formula	case	functional	P-F distance (center to ligand) [Å]	F-P-F angle [degrees]
gaseous PF2⁺	singlet, cation of: phosphorus difluoride	ωB97X-D3(BJ)	1.507	103